Simulation summary

| Crystal | Symmetry | Case | Functional | Remark | Result |
|---|---|---|---|---|---|
| Al2Ni2Co | R-3m, #166 | (0001) surface, 9.7 Å thick layer | r2SCAN+rVV10 | - | density of states within about 0.2 eV of the Fermi energy 0.677 states/eV per atom; spin polarization near the Fermi level -2.42 %; maximum site-projected spin moment 1.276 μ_B |
| LiH3Si2O6 | Fdd2, #43 | - | r2SCAN | - | direction-averaged optical dielectric constant 2.373; directionally averaged long-wavelength refractive index 1.540 |
| Mg5YPt | Cmcm | Cu substituting for Pt, 1 in 6 | r2SCAN | - | energy of substitution 2.30 eV |
| TaPtAl | F-43m | - | HSE06 | - | calculated band gap 1.21 eV |
| CdBaS2 | Pnma, #62 | (0 0 1) surface, 6.9 Å thick layer | r2SCAN | doubtful: it includes the strain energy of another functional's geometry | surface energy 0.55 J m⁻² |
| CaGe2O5 | Pbam, #55 | Si_O defect (site 3 of 4), 1 of 20 replaced | optB86b-vdW | doubtful: it includes the strain energy of another functional's geometry | energy of substitution 4.69 eV |
| Pa3As4 | I-43d, #220 | Si_As defect, 1 of 16 replaced | r2SCAN | - | energy of substitution 1.35 eV |
| NiCu3Al3 | R3m | (11-20) surface, 4.0 Å film | HSEsol | - | density of states within about 0.2 eV of the Fermi energy 0.462 states/eV per atom |
| ordered Sr0.8Ca0.2S | I4/mmm, #139 | (1 0 0) surface, 8.4 Å thick layer | r2SCAN | - | E_vac − E_VBM 4.38 eV |
| MgTaRh2 | I4/mmm | (100) surface, 6.3 Å film | r2SCAN | - | mean nearest-neighbour (NN) spacing 2.644 Å; extent of the slab's atomic coordinates along the surface normal 5.046 Å; shortest nearest-neighbor distance 2.561 Å |
| Al2In4P3As3 | Pmm2, #25 | V_In^× defect (site 4 of 4), 24 atoms/cell | HSE06 | - | calculated maximum gap around the Fermi energy 0.518 eV; calculated highest occupied to lowest unoccupied eigenvalue gap 0.000 eV |
| InCuAgHf | F-43m, #216 | - | PET-OMAD-S (machine-learned potential) | - | lowest optical phonon frequency at Γ (imaginary shown as negative) 116.5 1/cm |